DFT results

Task: estimate the DFT-r2SCAN result for CaTiO3 (calcium titanate) [Imma].
Answer: mean Ca Bader volume 11.5 Å^3, mean Ti Bader volume 6.7 Å^3 and mean O Bader volume 12.6 Å^3

Task: estimate the r²SCAN+rVV10 result for Au1 Cl8 Te1 [P-1].
Answer: mean Au Bader volume 20.3 Å^3, mean Te Bader volume 18.7 Å^3 and mean Cl Bader volume 29.8 Å^3

Q: What does DFT-r2SCAN give for AgBF4 (silver tetrafluoroborate) [Pnma]?
A: The mean Ag Bader volume is 18.5 Å^3, the mean B Bader volume is 1.0 Å^3 and the mean F Bader volume is 12.8 Å^3.

Task: estimate the DFT-r2SCAN result for Hf2Ni6Pt [C2/m].
Answer: mean Hf Bader volume 13.0 Å^3, mean Ni Bader volume 12.4 Å^3 and mean Pt Bader volume 18.1 Å^3

Task: estimate the r²SCAN+U result for MnZrO3 [R-3].
Answer: mean Mn Bader volume 10.4 Å^3, mean Zr Bader volume 10.3 Å^3 and mean O Bader volume 13.7 Å^3

Q: What does r²SCAN+U give for CuMnV4O12 [C2]?
A: The mean Cu Bader volume is 9.2 Å^3, the mean Mn Bader volume is 9.3 Å^3, the mean V Bader volume is 7.5 Å^3 and the mean O Bader volume is 15.9 Å^3.

Task: estimate the DFT-r2SCAN result for Bi1 Ca2 O6 Ta1 [Cmc2_1].
Answer: mean Ca Bader volume 12.1 Å^3, mean Bi Bader volume 20.5 Å^3, mean Ta Bader volume 12.2 Å^3 and mean O Bader volume 16.3 Å^3

Task: estimate the DFT-r2SCAN result for V6FeRh [Cmmm].
Answer: mean V Bader volume 11.5 Å^3, mean Fe Bader volume 14.9 Å^3 and mean Rh Bader volume 19.6 Å^3

Q: What does r²SCAN+rVV10 give for C12H6O4·2H2O [P-1]?
A: The mean C Bader volume is 10.8 Å^3, the mean H Bader volume is 3.4 Å^3 and the mean O Bader volume is 17.7 Å^3.

Task: estimate the DFT-r2SCAN result for As1 Sc2 Se1 [Pmmn].
Answer: mean Sc Bader volume 11.3 Å^3, mean As Bader volume 29.9 Å^3 and mean Se Bader volume 29.5 Å^3

Task: estimate the r²SCAN+rVV10 result for K3BS3 [P21/c].
Answer: mean K Bader volume 21.4 Å^3, mean B Bader volume 4.5 Å^3 and mean S Bader volume 36.1 Å^3

Q: What does r²SCAN+U give for As1 Cr1 O6 V1 [P4_2nm]?
A: The mean Cr Bader volume is 7.5 Å^3, the mean V Bader volume is 6.8 Å^3, the mean As Bader volume is 5.9 Å^3 and the mean O Bader volume is 11.0 Å^3.

Q: What does r²SCAN+U give for Rb2UCl6 (rubidium hexachlorouranate(IV)) [P2_1/c]?
A: The mean Rb Bader volume is 29.0 Å^3, the mean U Bader volume is 18.9 Å^3 and the mean Cl Bader volume is 36.4 Å^3.

Q: What does DFT-r2SCAN give for Fe2 Hf1 In1 [Pmma]?
A: The mean Fe Bader volume is 13.6 Å^3, the mean Hf Bader volume is 16.4 Å^3 and the mean In Bader volume is 23.4 Å^3.

Q: What does DFT-r2SCAN give for K2 O9 Pa1 Si3 [P6_3/m]?
A: The mean K Bader volume is 21.4 Å^3, the mean Pa Bader volume is 17.9 Å^3, the mean Si Bader volume is 2.8 Å^3 and the mean O Bader volume is 17.9 Å^3.

Q: What does DFT-r2SCAN give for Fe6 Ga1 Ge1 [P4/mmm]?
A: The mean Fe Bader volume is 11.6 Å^3, the mean Ga Bader volume is 12.9 Å^3 and the mean Ge Bader volume is 14.5 Å^3.